- LiBa4Mo2N7(100) surface in #13: r2SCAN (remark: perhaps lowered by a distortion) surface energy 0.79 J/m²
- Hg2TeS(010) surface in #8: r2SCAN+rVV10 surface energy 0.27 J/m²
- La3TlO(111) surface in #221: r2SCAN+rVV10 surface energy 1.17 J/m²
- Ru3Ir5(114) surface in #119: r2SCAN surface energy 2.66 J/m²
- Laves phase Ti2Ni3Si(11-21) surface: r2SCAN surface energy 2.52 J/m²
- Mn3Ru(221) surface in #63: r2SCAN surface energy 2.00 J/m²
- TlVCl3(21-30) surface in #194: r2SCAN+rVV10 surface energy 0.25 J/m²
- Pd2BiSe(11-22) surface in #187: r2SCAN+rVV10 surface energy 0.77 J/m²
- inverse spinel Mg2SnO4 in Imma, (110) surface: r2SCAN surface energy 1.37 J/m²
- GaZr3N4 in Pm-3m, (100) surface: r2SCAN+rVV10 surface energy 1.45 J/m²
- Zr4Sb3 in I-43d, (110) surface: r2SCAN surface energy 1.29 J/m²
- Au3Ga(NO2)4(NO3)16(011) surface in #2: r2SCAN+rVV10 (remark: may be polar) surface energy 0.30 J/m²
- BaHgGeTe4(311) surface in #40: r2SCAN surface energy 0.28 J/m²
- Mg3InGaO6(01-12) surface in #160: r2SCAN (remark: may be polar) surface energy 1.61 J/m²
- KTlGeTe5(211) surface in #140: r2SCAN+rVV10 surface energy 0.35 J/m²
- Ca4As2S(100) surface in #227: r2SCAN+rVV10 (remark: may be polar) surface energy 0.78 J/m²
- Fe8Zn in I4/mmm, (210) surface: r2SCAN surface energy 2.35 J/m²
- BaSr4U3O14(111) surface in #64: r2SCAN surface energy 0.86 J/m²
- Zr3SiO in Cmcm, (010) surface: r2SCAN surface energy 1.63 J/m²
- CaPd2Si(011) surface in #62: r2SCAN surface energy 1.16 J/m²
- BaMg3Cd12Te16 in I-43m, (110) surface: r2SCAN surface energy 0.26 J/m²
- Sc2O2S in P63/mmc, (10-10) surface: r2SCAN+rVV10 surface energy 1.13 J/m²
- Mn10Sn3Ge3(10-11) surface in #189: r2SCAN surface energy 0.91 J/m²
- Ti2Si in P-62m, (0001) surface: r2SCAN surface energy 2.18 J/m²
- Na3GeTe3 in C2/c, (11-1) surface: r2SCAN+rVV10 (remark: perhaps lowered by a distortion) surface energy 0.29 J/m²
- Cu8In7VSe8S8(10-1) surface in #5: r2SCAN surface energy 0.53 J/m²
- Hf3C2O(001) surface in #12: r2SCAN surface energy 2.02 J/m²
- Ti2Cu in I4/mmm, (110) surface: r2SCAN surface energy 2.20 J/m²
- Bi2O2(SO4) in #15, (110) facet: r2SCAN surface energy 0.45 J/m²
- Nb2B(112) surface in #140: r2SCAN surface energy 2.88 J/m²
- KAg2Te2(011) surface in #11: r2SCAN+rVV10 (remark: perhaps lowered by a distortion) surface energy 0.41 J/m²
- Ra5YO6(021) surface in #12: r2SCAN surface energy 0.32 J/m²